At the DFT (r2SCAN) level, a neutral Mg vacancy in Mg2HgSeTe2 (space group I-4m2) (under +2.4% of biaxial strain in the (001) plane (on the ordered crystal's own axes), 30-atom cell, from the pure elements) (remark: doubtful: it includes the strain energy of another functional's geometry) shows a formation energy of 4.25 eV.
According to DFT (PBE), a (100) thin film of IrCo2Ni (about 10 Å thick ({100} on the underlying tetragonal axes), with Al for the outermost Co) has a density of states within about 0.2 eV of the Fermi level of 1.328 states/eV per atom, a spin polarisation near the Fermi level of -29.56 % and a largest spin moment on one atom of 1.737 μB.
At the DFT (PBE) level, the (110) surface plane of tetragonal ordered Sn0.5Ge0.5O2 (space group I4_1md, #109) (4.7 Å film) shows a theoretical band gap of 1.98 eV.
At the DFT (r2SCAN) level, neutral Al on the Cu site (AlCu) in orthorhombic TiCuAl4 (space group Cmmm, #65) (24-atom cell, from the pure elements) shows a formation energy of 0.80 eV.